Calculated properties

Bi2O3 [P-421c] by G0W0 with spin-orbit coupling -> theoretical band gap 2.76 eV; vs measured: band gap 2.58 eV (β, tetragonal)
α-SrHPO4, carriers: electrons by HSE06 with spin-orbit coupling where it matters, over all directions -> mean electron effective mass 0.50 m_e
cubic ordered Mg0.25Hg0.75Se [P-43m, no. 215], (100) face by r2SCAN+rVV10 -> surface energy 0.27 J/m2
monoclinic Cs5Nb12O32 [Cm, no. 8] by DFT-r2SCAN (remark: with most of the surface rearranged) -> elongation of the equilibrium shape 1.02, flatness of the equilibrium shape 4.24, share of the equilibrium shape on its main form of face 69 %, mean surface energy of the equilibrium shape 0.30 J/m², formation energy of a 5 nm particle -2.757 eV per atom, sphericity of the equilibrium shape 0.64
AgMgInS3 [Cc] by the study of doping limits (r2SCAN, against HSE06's band edges) -> p-type doping limit above the valence-band top 0.78 eV, n-type doping limit below the conduction-band bottom 0.37 eV, lower doping limit 0.37 eV
CeNi16Si7O32 [P-43m] by r2SCAN+U -> bulk modulus 209 GPa
cubic Co4AgSb12 [Im-3, no. 204] by DFT (LDA) -> density 8.38 g/cm³, energy above competing phases 67 meV/atom, states at Fermi level 0.35 per eV per atom
triclinic MoB2O6 [P-1, no. 2] by DFT-r2SCAN -> formation energy -2.30 eV/atom
tetragonal Ti4N3 [I4/mmm, no. 139] by DFT-r2SCAN -> formation energy -1.73 eV/atom
tetragonal AgZn2InS4 [I-4, no. 82] by DFT-r2SCAN -> density 4.57 g/cm³, energy above competing phases 13 meV/atom, cohesive energy 3.26 eV/atom
KSc3In2Se2S4 [C2/m] by r2SCAN+rVV10 -> formation energy -1.65 eV/atom
monoclinic ordered In1.5Ga1.5AsSe3 [Pm, no. 6] by r2SCAN+rVV10 -> volume 26.7 Å³/atom
orthorhombic CdIn3GeN5 [C222_1, no. 20], (011) face by DFT-r2SCAN -> ionization energy 5.36 eV
cubic Zn3BeSe4 [P-43m, no. 215] by DFT-r2SCAN -> net magnetic moment 0.00 μB/atom
cubic perovskite CsCaF3 [Pm-3m, no. 221] by DFT-r2SCAN -> formation energy -3.74 eV/atom
ilmenite NiTiO3 [R-3, no. 148] by DFT-r2SCAN -> density 5.13 g/cm³, energy above competing phases -7 meV/atom, cohesive energy 6.05 eV/atom; vs measured: density 5 g/cm³ (hexagonal, 298 K)